* Ge2Y [Cmcm]: anisotropic Eliashberg theory in PBEsol superconducting critical temperature Tc (anisotropic Migdal–Eliashberg) 2.8 K; vs expt.: Ge2Y (phase not stated): superconducting temperature 3.8 K
* SSe2Ta [P21/m]: r2SCAN+rVV10 formation energy -0.80 eV atom⁻¹
* tellurium(VI) oxide (TeO3) [R-3c]: r2SCAN me* 0.59 m₀
* alpha-PbO2-type iridium(IV) oxide: r2SCAN crystallographic density Dx 11.82 g cm⁻³, E_hull (compound itself excluded from the hull) 92 meV per atom, E_coh 5.13 eV atom⁻¹, total density of states (TDOS) at EF 0.67 per eV per atom; vs expt.: IrO2 (tetragonal, P42/mnm): density 11.7 g/cm³ (298 K), cohesive energy 4.6736 eV per atom (0 K)
* As2Ba2Cd [Cmc21]: HSE06 calculated minimum direct energy gap 1.02 eV
* Ir5Y [P6/mmm]: r2SCAN atomic volume 17.2 Å³/atom
* GaITe3Zn2 [Cm]: HSE06 calculated energy band gap 1.83 eV
* GaLiN4Si2 [I-4]: r2SCAN+rVV10 crystallographic density Dx 4.01 g cm⁻³, E_hull (compound itself excluded from the hull) 23 meV per atom, E_coh 5.37 eV atom⁻¹
* AsCsMoO6 [Fddd]: r2SCAN with independent particles and HSE06's gap, where absorption reaches 1 per μm photon energy at which the absorption coefficient reaches 1 μm⁻¹ 4.45 eV
* BiCa2NaSn2 [P4/mmm]: r2SCAN magnetic moment per atom 0.00 μB/atom
* WMo2Te6 [R3m]: HSE06+D3 formation energy -0.27 eV atom⁻¹
* LuO4Sb [C2/c]: r2SCAN crystallographic density Dx 8.34 g cm⁻³, E_hull (compound itself excluded from the hull) 43 meV per atom, E_coh 5.60 eV atom⁻¹